Within HSE06, NaYSe2 (R-3m) is found to have a computed least direct gap of 3.73 eV and a computed band gap with spin-orbit coupling of 2.53 eV.

Within r2SCAN+rVV10, triclinic AuSc3O6 (gold scandium oxide) (P-1) is found to have a density of 6.25 g/cm³, an energy above competing phases of 8 meV/atom and a cohesive energy of 6.33 eV/atom.

Within RPBE, the (10-10) surface of Nb5CuSn3 (P63/mcm) is found to have an adsorption energy of O by RPBE of -1.76 eV.

tetragonal Sc-Nb-Ni-Sn compound ScNbNi2Sn2 (I-42d) was studied in r2SCAN+rVV10, where its computed band gap equals 0.74 eV.